Relaxed structures from a DFT study of Co on Ti's site in TiO2 (I41/amd)

They can include metastable forms and reference structures, such as a clean host or a free molecule. Learned potentials proposed many of the starting structures, and made any amorphous part.

A periodic cell (CoO108Ti53, charge +1, net moment 2 μB), relaxed in HSE06:
162
Lattice="-3.7775 7.5551 9.5809 -7.5551 3.7775 -9.5809 -13.2214 -1.8888 4.7904" pbc="T T T"
O -7.514 2.8 -6.493
O -15.087 2.85 -6.414
O -11.29 2.838 -6.44
Ti -13.204 2.841 -6.011
Ti -9.413 2.828 -6.043
Ti -5.691 2.833 -5.929
O -13.196 4.722 -5.573
O -9.41 4.717 -5.577
O -17.028 2.824 -4.018
O -13.207 2.833 -4.023
O -9.42 2.831 -4.036
O -5.693 2.832 -4.048
O -9.465 6.607 -4.009
O -20.74 2.718 -3.769
Ti -16.988 4.714 -3.589
Ti -13.204 4.713 -3.596
Ti -9.448 4.72 -3.596
O -15.107 4.703 -3.178
O -11.328 4.712 -3.171
O -7.557 4.727 -3.172
O -17.071 0.942 -1.715
O -13.236 0.944 -1.624
O -5.672 0.943 -1.629
O -9.447 0.953 -1.619
O -1.905 0.954 -1.621
O -16.996 4.73 -1.619
O -13.216 4.725 -1.616
O -9.447 4.729 -1.614
O -5.668 4.725 -1.621
O -20.774 4.789 -1.579
O -13.222 8.502 -1.61
O -9.453 8.531 -1.604
Ti -15.104 0.943 -1.197
Ti -11.331 0.948 -1.181
Ti -7.563 0.947 -1.19
Ti -3.792 0.951 -1.192
Ti -18.88 4.725 -1.187
Ti -15.105 4.723 -1.202
Ti -11.333 4.736 -1.175
Ti -7.563 4.723 -1.195
Ti -11.346 8.531 -1.149
O -18.897 2.842 -0.786
O -15.135 2.821 -0.788
O -11.336 2.84 -0.772
O -7.555 2.838 -0.778
O -3.793 2.834 -0.778
O -18.874 6.618 -0.769
O -15.108 6.601 -0.782
O -11.33 6.641 -0.754
O -7.552 6.616 -0.776
O -11.368 10.428 -0.7
O -15.11 0.939 0.757
O -11.339 0.946 0.777
O -3.78 0.945 0.767
O -7.551 0.951 0.776
O -18.882 4.721 0.788
O -15.106 4.709 0.776
O -11.34 4.726 0.784
O -7.557 4.726 0.78
O -15.11 8.49 0.77
O -11.345 8.523 0.826
Ti -15.122 2.833 1.196
Ti -7.548 2.839 1.201
Ti -3.775 2.829 1.201
Ti -18.896 2.866 1.206
Ti -11.329 2.852 1.2
Ti -22.684 6.619 1.202
Ti -18.888 6.63 1.206
Ti -15.114 6.607 1.193
Ti -7.556 6.612 1.195
Ti -11.333 6.656 1.214
Ti -15.054 10.38 1.171
Co -11.334 10.384 1.194
O -17 2.822 1.616
O -13.225 2.822 1.635
O -9.447 2.838 1.624
O -5.663 2.836 1.616
O -20.787 6.601 1.618
O -16.999 6.61 1.611
O -13.227 6.606 1.62
O -9.444 6.606 1.623
O -13.192 10.377 1.563
O -11.322 -0.954 3.18
O -15.108 2.798 3.179
O -11.341 2.799 3.186
O -7.551 2.831 3.176
O -3.771 2.836 3.169
O -18.884 6.603 3.173
O -15.111 6.597 3.171
O -11.335 6.6 3.181
O -7.555 6.592 3.172
Ti -13.225 -0.969 3.526
Ti -9.438 -0.939 3.575
Ti -17.003 2.828 3.599
Ti -13.224 2.83 3.586
Ti -9.442 2.826 3.591
Ti -5.663 2.836 3.595
Ti -1.889 2.821 3.607
Ti -20.797 6.61 3.577
Ti -17.006 6.605 3.587
Ti -13.231 6.609 3.577
Ti -9.444 6.595 3.585
Ti -5.671 6.605 3.588
O -9.424 0.94 4.014
O -16.994 4.716 4.011
O -13.224 4.696 4.015
O -9.447 4.709 4.018
O -5.656 4.722 4.015
O -20.708 8.504 3.973
O -16.972 8.504 4
O -13.212 8.496 3.999
O -9.437 8.484 4.003
O -13.225 0.868 4.108
O -16.984 2.829 5.575
O -13.225 2.84 5.599
O -9.456 2.822 5.578
O -5.658 2.832 5.571
O -20.832 6.627 5.57
O -16.992 6.614 5.561
O -13.229 6.613 5.564
O -9.445 6.602 5.575
O -5.673 6.617 5.566
Ti -20.652 8.502 5.934
Ti -13.214 1.064 6.042
Ti -16.996 4.726 5.986
Ti -9.44 4.7 5.995
Ti -5.657 4.715 5.995
Ti -13.221 4.78 6.001
Ti -16.937 8.504 5.963
Ti -13.203 8.53 5.974
Ti -9.453 8.456 5.981
O -22.776 8.532 6.157
O -15.094 0.89 6.408
O -11.338 0.913 6.414
O -18.891 4.738 6.399
O -15.111 4.728 6.411
O -11.336 4.726 6.411
O -7.554 4.713 6.405
O -3.782 4.752 6.429
O -18.873 8.5 6.374
O -15.104 8.509 6.405
O -11.337 8.494 6.399
O -7.565 8.51 6.391
O -17.004 4.733 7.963
O -13.224 4.73 7.968
O -9.444 4.716 7.964
Ti -15.119 4.714 8.386
Ti -11.334 4.721 8.385
Ti -7.556 4.717 8.38
O -15.131 2.84 8.81
O -18.919 6.616 8.791
O -15.111 6.616 8.807
O -11.323 6.614 8.803
O -7.553 6.608 8.788
O -15.106 4.728 10.364
O -11.338 4.726 10.369
Ti -18.927 6.6 10.773
Ti -15.069 6.613 10.773
Ti -11.289 6.617 10.777
O -17.001 6.598 11.226
O -13.215 6.625 11.192
O -9.428 6.61 11.186

A periodic cell (CoO108Ti53, charge +2, net moment 3 μB), relaxed in HSE06:
162
Lattice="-3.7775 7.5551 9.5809 -7.5551 3.7775 -9.5809 -13.2214 -1.8888 4.7904" pbc="T T T"
O -11.303 2.838 -6.495
O -7.625 2.832 -6.524
O -15.115 2.838 -6.41
Ti -13.296 2.846 -5.963
Ti -5.537 2.833 -6.01
Ti -9.595 2.843 -5.841
O -13.21 4.721 -5.575
O -9.369 4.708 -5.6
O -17.004 2.839 -4.018
O -13.228 2.835 -4.034
O -9.549 2.833 -4.01
O -5.64 2.832 -4.033
O -9.466 6.607 -4.012
Ti -16.987 4.735 -3.586
Ti -13.212 4.744 -3.589
Ti -9.442 4.784 -3.56
O -15.106 4.727 -3.167
O -11.339 4.731 -3.171
O -7.562 4.695 -3.181
O -16.999 0.94 -1.629
O -13.222 0.949 -1.624
O -9.449 0.928 -1.63
O -1.88 0.889 -1.595
O -5.677 0.962 -1.629
O -20.774 4.741 -1.612
O -16.995 4.704 -1.607
O -13.217 4.722 -1.61
O -9.446 4.743 -1.622
O -5.67 4.711 -1.628
O -9.441 8.504 -1.609
O -13.205 8.554 -1.595
Ti -15.054 0.945 -1.2
Ti -11.321 0.937 -1.198
Ti -7.537 0.957 -1.196
Ti -3.759 0.959 -1.216
Ti -18.876 4.72 -1.196
Ti -15.108 4.713 -1.192
Ti -11.344 4.689 -1.183
Ti -7.547 4.711 -1.193
Ti -11.321 8.429 -1.161
O -18.954 2.812 -0.807
O -15.107 2.828 -0.779
O -11.323 2.833 -0.784
O -7.57 2.832 -0.782
O -3.779 2.822 -0.777
O -18.883 6.605 -0.781
O -15.105 6.616 -0.776
O -11.333 6.627 -0.759
O -7.549 6.604 -0.783
O -11.223 10.388 -0.613
O -15.091 0.942 0.776
O -11.345 0.946 0.773
O -7.571 0.945 0.769
O -3.721 0.926 0.782
O -18.876 4.707 0.771
O -15.11 4.722 0.78
O -11.332 4.721 0.779
O -7.546 4.716 0.776
O -15.052 8.518 0.784
O -11.328 8.509 0.825
Ti -15.304 10.384 1.105
Co -11.285 10.385 1.126
Ti -18.893 2.823 1.195
Ti -15.111 2.825 1.2
Ti -11.333 2.841 1.214
Ti -7.558 2.83 1.205
Ti -3.774 2.832 1.197
Ti -22.669 6.642 1.206
Ti -18.888 6.606 1.19
Ti -15.105 6.603 1.195
Ti -11.319 6.624 1.241
Ti -7.55 6.603 1.199
O -13.086 10.386 1.312
O -16.998 2.826 1.611
O -13.221 2.839 1.626
O -9.445 2.836 1.624
O -5.66 2.815 1.616
O -20.78 6.592 1.613
O -16.994 6.626 1.606
O -13.222 6.596 1.623
O -9.433 6.597 1.621
O -11.338 -0.941 3.189
O -15.111 2.817 3.177
O -11.335 2.829 3.18
O -7.551 2.837 3.174
O -3.774 2.818 3.18
O -18.885 6.608 3.165
O -15.107 6.622 3.177
O -11.329 6.587 3.177
O -7.552 6.628 3.179
Ti -13.222 -0.876 3.637
Ti -9.476 -0.915 3.615
Ti -16.997 2.835 3.586
Ti -9.442 2.849 3.596
Ti -5.667 2.841 3.591
Ti -13.225 2.86 3.595
Ti -1.899 2.856 3.583
Ti -20.774 6.583 3.584
Ti -17.003 6.605 3.58
Ti -13.228 6.603 3.577
Ti -9.429 6.612 3.596
Ti -5.659 6.612 3.587
O -13.227 0.928 4.034
O -9.439 0.953 4.014
O -16.994 4.716 4.001
O -13.227 4.716 4.008
O -9.438 4.727 4.016
O -5.654 4.725 4.015
O -20.771 8.499 4.009
O -16.987 8.506 3.998
O -13.151 8.514 3.979
O -9.514 8.518 3.984
O -13.223 -0.956 5.619
O -17.005 2.828 5.564
O -13.215 2.832 5.575
O -9.438 2.841 5.575
O -5.662 2.837 5.572
O -20.776 6.603 5.562
O -17.012 6.609 5.556
O -13.235 6.614 5.56
O -9.422 6.628 5.565
O -5.662 6.614 5.567
Ti -20.763 8.488 5.921
Ti -13.208 0.924 6.038
Ti -17 4.713 5.981
Ti -13.221 4.687 6.001
Ti -9.44 4.726 5.994
Ti -5.648 4.736 5.99
Ti -13.222 8.435 6.005
Ti -16.995 8.482 5.962
Ti -9.459 8.509 5.985
O -15.113 0.966 6.416
O -11.323 0.955 6.413
O -18.887 4.717 6.407
O -15.113 4.723 6.403
O -11.33 4.739 6.4
O -7.54 4.719 6.415
O -3.774 4.734 6.433
O -22.703 8.498 6.393
O -18.896 8.499 6.395
O -15.12 8.48 6.399
O -11.341 8.524 6.393
O -7.545 8.519 6.408
O -16.997 4.723 7.958
O -13.224 4.709 7.957
O -9.446 4.702 7.962
Ti -15.112 4.723 8.373
Ti -11.321 4.711 8.374
Ti -7.535 4.707 8.365
O -15.115 2.835 8.808
O -18.878 6.614 8.804
O -15.12 6.61 8.806
O -11.347 6.609 8.796
O -7.657 6.611 8.768
O -15.114 4.724 10.363
O -11.358 4.718 10.354
Ti -11.427 6.603 10.742
Ti -18.89 6.605 10.774
Ti -15.15 6.619 10.776
O -17.001 6.603 11.226
O -13.244 6.619 11.199
O -9.489 6.61 11.157

A periodic cell (CoO108Ti53, net moment 1 μB), relaxed in HSE06:
162
Lattice="-3.7775 7.5551 9.5809 -7.5551 3.7775 -9.5809 -13.2214 -1.8888 4.7904" pbc="T T T"
O -11.291 2.836 -6.455
O -7.557 2.832 -6.508
O -15.093 2.837 -6.414
Ti -13.209 2.838 -6.017
Ti -9.418 2.84 -6.037
Ti -5.695 2.833 -6.042
O -13.203 4.72 -5.576
O -9.436 4.725 -5.58
O -17.001 2.838 -4.02
O -13.217 2.833 -4.027
O -9.422 2.832 -4.046
O -5.697 2.833 -4.046
O -9.464 6.612 -4.009
Ti -16.993 4.721 -3.593
Ti -13.21 4.717 -3.598
Ti -9.448 4.714 -3.604
O -15.103 4.718 -3.176
O -11.329 4.707 -3.174
O -7.56 4.726 -3.178
O -17.038 0.94 -1.664
O -13.234 0.942 -1.629
O -9.45 0.944 -1.624
O -1.885 0.928 -1.608
O -5.669 0.951 -1.626
O -20.778 4.727 -1.607
O -16.992 4.72 -1.615
O -13.213 4.719 -1.616
O -9.448 4.719 -1.618
O -5.67 4.714 -1.626
O -13.214 8.514 -1.602
O -9.451 8.517 -1.602
Ti -15.121 0.94 -1.226
Ti -11.335 0.932 -1.202
Ti -7.558 0.944 -1.205
Ti -3.783 0.953 -1.204
Ti -18.875 4.721 -1.197
Ti -15.102 4.714 -1.201
Ti -11.329 4.697 -1.18
Ti -7.559 4.719 -1.204
Ti -11.334 8.456 -1.147
O -18.894 2.832 -0.794
O -15.12 2.822 -0.789
O -11.336 2.831 -0.78
O -7.56 2.831 -0.782
O -3.776 2.836 -0.782
O -18.885 6.612 -0.778
O -15.103 6.604 -0.784
O -11.33 6.627 -0.758
O -7.557 6.607 -0.784
O -11.333 10.389 -0.616
O -15.105 0.94 0.769
O -11.343 0.943 0.776
O -7.555 0.945 0.774
O -3.778 0.95 0.769
O -18.886 4.717 0.776
O -15.112 4.712 0.772
O -11.335 4.719 0.779
O -7.554 4.72 0.774
O -15.109 8.493 0.77
O -11.333 8.503 0.83
Ti -18.891 2.822 1.183
Ti -15.108 2.818 1.194
Ti -11.34 2.84 1.208
Ti -7.555 2.831 1.196
Ti -3.778 2.835 1.195
Ti -22.675 6.616 1.206
Ti -18.89 6.607 1.194
Ti -15.109 6.601 1.191
Ti -11.334 6.644 1.237
Ti -7.555 6.606 1.194
Ti -15.072 10.387 1.165
Co -11.333 10.388 1.157
O -13.17 10.39 1.548
O -17.003 2.82 1.61
O -13.225 2.83 1.621
O -9.446 2.833 1.621
O -5.668 2.835 1.617
O -20.784 6.602 1.617
O -17.001 6.609 1.61
O -13.23 6.599 1.621
O -9.437 6.599 1.624
O -11.337 -0.958 3.188
O -15.112 2.823 3.173
O -11.339 2.826 3.179
O -7.554 2.833 3.176
O -3.782 2.836 3.176
O -18.889 6.612 3.17
O -15.115 6.606 3.172
O -11.335 6.605 3.181
O -7.551 6.607 3.175
Ti -13.227 -0.901 3.639
Ti -9.444 -0.935 3.585
Ti -17.007 2.836 3.586
Ti -9.445 2.837 3.593
Ti -5.67 2.838 3.595
Ti -1.904 2.838 3.599
Ti -13.23 2.854 3.611
Ti -20.781 6.606 3.589
Ti -17.005 6.614 3.587
Ti -13.237 6.623 3.597
Ti -9.434 6.614 3.594
Ti -5.666 6.614 3.593
O -13.225 0.924 4.035
O -9.441 0.946 4.008
O -17 4.722 4.006
O -13.226 4.714 4.01
O -9.444 4.72 4.014
O -5.66 4.724 4.018
O -20.769 8.502 3.997
O -16.984 8.506 3.996
O -13.217 8.499 3.995
O -9.452 8.499 3.998
O -13.224 -0.95 5.622
O -17.007 2.836 5.564
O -13.224 2.832 5.573
O -9.439 2.834 5.57
O -5.656 2.833 5.571
O -20.781 6.606 5.56
O -17.005 6.615 5.559
O -13.231 6.613 5.561
O -9.432 6.615 5.568
O -5.667 6.616 5.568
Ti -13.221 0.904 6.031
Ti -17 4.723 5.983
Ti -13.221 4.706 5.993
Ti -9.438 4.722 5.989
Ti -5.654 4.726 5.994
Ti -20.809 8.5 5.957
Ti -17.006 8.507 5.976
Ti -13.225 8.502 5.976
Ti -9.445 8.507 5.976
O -22.718 8.501 6.34
O -15.119 0.958 6.416
O -11.325 0.955 6.414
O -18.888 4.724 6.406
O -15.114 4.724 6.407
O -11.331 4.728 6.406
O -7.547 4.719 6.41
O -3.779 4.744 6.433
O -18.901 8.503 6.39
O -15.114 8.507 6.403
O -11.336 8.495 6.402
O -7.554 8.519 6.404
O -17 4.726 7.962
O -13.223 4.719 7.963
O -9.442 4.717 7.964
Ti -15.114 4.722 8.384
Ti -11.331 4.723 8.382
Ti -7.552 4.715 8.382
O -15.118 2.838 8.809
O -18.897 6.614 8.797
O -15.116 6.612 8.803
O -11.33 6.611 8.799
O -7.558 6.611 8.788
O -15.11 4.726 10.361
O -11.339 4.723 10.359
Ti -18.879 6.613 10.783
Ti -15.117 6.614 10.79
Ti -11.321 6.611 10.775
O -16.999 6.599 11.223
O -13.223 6.62 11.203
O -9.431 6.612 11.18

A periodic cell (CoO108Ti53, net moment 3 μB), relaxed in HSE06:
162
Lattice="-3.7775 7.5551 9.5809 -7.5551 3.7775 -9.5809 -13.2214 -1.8888 4.7904" pbc="T T T"
O -7.555 2.833 -6.617
O -15.122 2.841 -6.401
O -11.35 2.838 -6.398
Ti -9.525 2.841 -6.057
Ti -5.583 2.833 -6.056
Ti -13.264 2.84 -5.99
O -13.231 4.725 -5.568
O -9.421 4.715 -5.593
O -16.974 2.846 -4.014
O -13.23 2.834 -4.013
O -9.429 2.833 -4.04
O -5.675 2.833 -4.036
O -9.461 6.603 -4.016
Ti -16.989 4.729 -3.591
Ti -13.211 4.723 -3.594
Ti -9.437 4.704 -3.608
O -15.103 4.736 -3.171
O -11.327 4.701 -3.184
O -7.554 4.72 -3.184
O -16.979 0.938 -1.602
O -13.204 0.933 -1.613
O -9.435 0.937 -1.627
O -1.88 0.923 -1.594
O -5.665 0.95 -1.626
O -20.776 4.735 -1.614
O -16.99 4.707 -1.611
O -13.211 4.706 -1.617
O -9.439 4.704 -1.629
O -5.668 4.716 -1.629
O -13.208 8.517 -1.594
O -9.452 8.518 -1.597
Ti -15.065 0.937 -1.197
Ti -11.311 0.925 -1.199
Ti -7.547 0.943 -1.202
Ti -3.778 0.959 -1.202
Ti -18.874 4.718 -1.2
Ti -15.099 4.712 -1.199
Ti -11.324 4.679 -1.201
Ti -7.554 4.716 -1.204
Ti -11.331 8.417 -1.132
O -18.904 2.822 -0.804
O -15.093 2.824 -0.78
O -11.32 2.817 -0.784
O -7.552 2.828 -0.781
O -3.768 2.839 -0.785
O -18.879 6.609 -0.78
O -15.094 6.603 -0.786
O -11.325 6.592 -0.796
O -7.563 6.603 -0.786
O -11.331 10.389 -0.571
O -15.088 0.94 0.786
O -11.339 0.937 0.781
O -7.559 0.943 0.775
O -3.806 0.958 0.771
O -18.887 4.712 0.768
O -15.123 4.716 0.774
O -11.328 4.705 0.765
O -7.547 4.717 0.771
O -11.33 8.434 0.797
O -15.137 8.488 0.771
Ti -18.891 2.813 1.181
Ti -15.11 2.825 1.196
Ti -11.333 2.829 1.205
Ti -7.553 2.829 1.197
Ti -3.78 2.837 1.197
Ti -22.681 6.608 1.207
Ti -18.896 6.6 1.194
Ti -15.116 6.603 1.194
Ti -11.33 6.605 1.233
Ti -7.547 6.604 1.196
Ti -15.113 10.388 1.157
Co -11.331 10.388 1.197
O -17 2.82 1.607
O -13.221 2.844 1.616
O -9.441 2.831 1.619
O -5.67 2.843 1.622
O -20.787 6.592 1.621
O -17.008 6.601 1.614
O -13.233 6.587 1.617
O -9.429 6.586 1.622
O -13.285 10.39 1.592
O -11.346 -0.963 3.2
O -15.112 2.844 3.17
O -11.333 2.847 3.174
O -7.556 2.837 3.178
O -3.782 2.825 3.178
O -18.892 6.607 3.171
O -15.118 6.625 3.173
O -11.331 6.602 3.173
O -7.546 6.62 3.179
Ti -9.464 -0.928 3.598
Ti -17.004 2.84 3.584
Ti -9.444 2.846 3.594
Ti -5.672 2.84 3.599
Ti -1.902 2.835 3.595
Ti -13.226 2.877 3.592
Ti -20.783 6.599 3.593
Ti -17.01 6.612 3.589
Ti -13.236 6.632 3.585
Ti -9.43 6.618 3.59
Ti -5.659 6.611 3.597
Ti -13.228 -0.861 3.66
O -13.225 0.963 4
O -9.457 0.953 4.011
O -17.001 4.724 4.006
O -13.228 4.735 4.003
O -9.438 4.728 4.013
O -5.659 4.724 4.022
O -20.767 8.5 4.011
O -17.011 8.502 4.01
O -13.202 8.514 3.984
O -9.461 8.509 3.99
O -13.222 -0.879 5.592
O -17.007 2.838 5.561
O -9.432 2.844 5.57
O -5.652 2.836 5.577
O -13.217 2.855 5.561
O -20.751 6.597 5.562
O -16.995 6.61 5.564
O -13.224 6.625 5.554
O -9.424 6.622 5.563
O -5.662 6.611 5.577
Ti -13.22 0.949 6.026
Ti -16.994 4.722 5.986
Ti -13.215 4.729 5.99
Ti -9.432 4.731 5.989
Ti -5.645 4.727 6.002
Ti -20.77 8.498 5.951
Ti -16.993 8.501 5.978
Ti -13.212 8.515 5.973
Ti -9.439 8.516 5.977
O -15.122 0.974 6.413
O -11.319 0.973 6.412
O -18.881 4.715 6.412
O -15.108 4.727 6.408
O -11.326 4.741 6.405
O -7.544 4.723 6.416
O -3.776 4.732 6.429
O -22.599 8.499 6.386
O -18.869 8.496 6.418
O -15.101 8.507 6.402
O -11.327 8.502 6.4
O -7.546 8.518 6.409
O -16.992 4.72 7.965
O -13.217 4.717 7.961
O -9.441 4.715 7.964
Ti -15.107 4.715 8.385
Ti -11.327 4.718 8.382
Ti -7.55 4.71 8.384
O -15.115 2.834 8.809
O -18.868 6.607 8.812
O -15.102 6.603 8.81
O -11.326 6.608 8.804
O -7.567 6.612 8.797
O -15.111 4.717 10.364
O -11.35 4.717 10.36
Ti -18.869 6.605 10.791
Ti -15.125 6.603 10.791
Ti -11.338 6.606 10.774
O -16.998 6.597 11.223
O -13.234 6.615 11.21
O -9.464 6.607 11.203

A periodic cell (CoO108Ti53, charge -1, net moment 4 μB), relaxed in HSE06:
162
Lattice="-3.7775 7.5551 9.5809 -7.5551 3.7775 -9.5809 -13.2214 -1.8888 4.7904" pbc="T T T"
O -7.555 2.874 -6.525
O -15.125 2.837 -6.397
O -11.355 2.841 -6.388
Ti -9.424 2.835 -6.061
Ti -5.687 2.831 -6.063
Ti -13.215 2.833 -5.988
O -13.232 4.726 -5.562
O -9.446 4.721 -5.581
O -16.977 2.84 -4.01
O -13.222 2.834 -4.004
O -9.421 2.833 -4.027
O -5.688 2.833 -4.025
O -9.454 6.607 -4.014
Ti -16.993 4.722 -3.592
Ti -13.213 4.717 -3.591
Ti -9.445 4.699 -3.608
O -15.104 4.731 -3.17
O -11.329 4.712 -3.177
O -7.555 4.725 -3.179
O -16.975 0.947 -1.594
O -13.2 0.938 -1.607
O -9.436 0.943 -1.621
O -5.667 0.949 -1.623
O -1.89 0.945 -1.608
O -20.777 4.722 -1.613
O -16.992 4.715 -1.613
O -13.213 4.716 -1.613
O -9.442 4.71 -1.622
O -5.666 4.715 -1.623
O -13.219 8.5 -1.605
O -9.445 8.499 -1.606
Ti -15.116 0.94 -1.199
Ti -11.332 0.937 -1.193
Ti -7.558 0.94 -1.201
Ti -3.783 0.943 -1.199
Ti -18.882 4.716 -1.199
Ti -15.103 4.719 -1.196
Ti -11.325 4.712 -1.187
Ti -7.556 4.721 -1.205
Ti -11.331 8.484 -1.149
O -18.882 2.829 -0.792
O -15.092 2.83 -0.774
O -11.322 2.829 -0.776
O -7.552 2.829 -0.778
O -3.776 2.837 -0.78
O -18.882 6.609 -0.78
O -15.1 6.603 -0.783
O -11.327 6.606 -0.782
O -7.559 6.601 -0.784
O -11.332 10.396 -0.716
O -15.098 0.942 0.791
O -11.338 0.942 0.783
O -7.562 0.943 0.779
O -3.801 0.951 0.773
O -18.89 4.715 0.772
O -15.118 4.719 0.78
O -11.331 4.717 0.775
O -7.551 4.717 0.775
O -15.155 8.485 0.769
O -11.332 8.477 0.786
Co -11.332 10.407 1.114
Ti -18.887 2.811 1.182
Ti -15.104 2.827 1.199
Ti -11.333 2.845 1.2
Ti -7.554 2.829 1.196
Ti -3.779 2.829 1.196
Ti -22.675 6.604 1.205
Ti -18.892 6.6 1.195
Ti -15.115 6.608 1.196
Ti -11.332 6.649 1.208
Ti -7.548 6.606 1.197
Ti -15.1 10.383 1.194
O -16.999 2.824 1.613
O -13.221 2.839 1.62
O -9.444 2.834 1.62
O -5.67 2.838 1.621
O -20.78 6.601 1.618
O -17.006 6.599 1.619
O -13.23 6.608 1.615
O -9.433 6.607 1.618
O -13.312 10.346 1.607
O -11.338 -0.939 3.186
O -15.111 2.837 3.176
O -11.334 2.839 3.178
O -7.556 2.836 3.178
O -3.782 2.831 3.176
O -18.889 6.605 3.173
O -15.115 6.617 3.175
O -11.332 6.61 3.172
O -7.549 6.615 3.177
Ti -13.221 -0.923 3.63
Ti -9.441 -0.945 3.601
Ti -17.004 2.834 3.589
Ti -13.224 2.845 3.604
Ti -9.446 2.837 3.597
Ti -5.671 2.837 3.6
Ti -1.896 2.831 3.597
Ti -20.778 6.609 3.596
Ti -17.005 6.614 3.596
Ti -13.227 6.623 3.592
Ti -9.44 6.618 3.59
Ti -5.663 6.612 3.6
O -13.225 0.952 4.015
O -9.449 0.951 4.015
O -17.001 4.721 4.013
O -13.224 4.727 4.009
O -9.442 4.726 4.011
O -5.662 4.723 4.02
O -20.776 8.496 4.009
O -17.01 8.497 4.016
O -13.209 8.507 3.996
O -9.455 8.505 3.998
O -13.221 -0.919 5.582
O -17.001 2.833 5.567
O -13.219 2.844 5.569
O -9.44 2.84 5.571
O -5.657 2.836 5.576
O -20.732 6.593 5.56
O -16.992 6.607 5.571
O -13.225 6.618 5.559
O -9.435 6.617 5.563
O -5.669 6.61 5.577
Ti -13.221 0.919 6.004
Ti -16.993 4.719 5.99
Ti -13.217 4.72 5.986
Ti -9.437 4.73 5.987
Ti -5.652 4.723 6.002
Ti -20.784 8.493 5.987
Ti -16.998 8.5 5.997
Ti -13.22 8.514 5.978
Ti -9.441 8.518 5.978
O -15.118 0.953 6.41
O -11.325 0.955 6.41
O -18.88 4.71 6.415
O -15.108 4.723 6.411
O -11.331 4.734 6.406
O -7.552 4.724 6.41
O -3.777 4.736 6.418
O -22.574 8.454 6.399
O -18.859 8.494 6.425
O -15.099 8.507 6.406
O -11.329 8.494 6.404
O -7.555 8.51 6.405
O -16.993 4.72 7.97
O -13.218 4.717 7.965
O -9.445 4.716 7.962
Ti -15.107 4.72 8.392
Ti -11.332 4.722 8.386
Ti -7.557 4.721 8.386
O -15.111 2.833 8.807
O -18.872 6.606 8.811
O -15.099 6.606 8.808
O -11.327 6.608 8.805
O -7.561 6.609 8.794
O -15.109 4.719 10.364
O -11.343 4.717 10.36
Ti -18.875 6.612 10.791
Ti -15.112 6.613 10.792
Ti -11.33 6.607 10.788
O -16.999 6.596 11.211
O -13.23 6.609 11.205
O -9.472 6.606 11.213
